Simulation summary

crystal, symmetry, method, result, lab value
tetragonal AcGe3 (100), "I4/mmm, tetragonal", DFT-r2SCAN, work function 3.93 eV, -
YV3O6, C2/m, r²SCANh, largest atomic moment 1.47 μB; magnetisation 0.00 T; lead of parallel spins over the best other order -73 meV per magnetic atom, -
hexagonal LiY8Cu3P4O8, "P6_3mc, hexagonal", DFT-r2SCAN, formation energy -2.61 eV/atom, -
monoclinic RbGaS2, "C2/c, monoclinic", r²SCAN+rVV10, density 3.51 g/cm³; energy above competing phases -83 meV/atom; cohesive energy 3.76 eV/atom, -
M-type LuTaO4, C2/c, DFT-r2SCAN, density 9.82 g/cm³; energy above competing phases -60 meV/atom; cohesive energy 7.46 eV/atom, LuTaO4 (phase not stated): density 9.75 g/cm³
orthorhombic Al3AsS3 (010), "Cmc2_1, orthorhombic", DFT-r2SCAN, ionization potential 6.62 eV, -
orthorhombic NaLiTe, "Pnma, orthorhombic", r²SCAN+rVV10, formation energy -1.17 eV/atom, -
triclinic Ca11CdW2O12F12, "P1, triclinic", r²SCAN+rVV10, hole self-trapping energy 1.14 eV; depth of the self-trapped hole's level 2.60 eV, -
monoclinic Sr2Ca3LaCu2Zn4Si6 (132), "C2/m, monoclinic", DFT-r2SCAN, work function 3.57 eV, -
rhombohedral AgAl4 (0001), "R-3m, rhombohedral", the study of adsorption in HSE06+D4 (starting from r²SCAN's structures), adsorption energy of O by HSE06+D4 -2.09 eV, -
tetragonal RbSr2Y2Ge2O8(AsO4), "I4_1/acd, tetragonal", DFT-HSE06, volume 14.6 Å³/atom, -
Ti2Sb2O, I4/mmm, DFT-r2SCAN, magnetic moment 0.00 μB/atom, -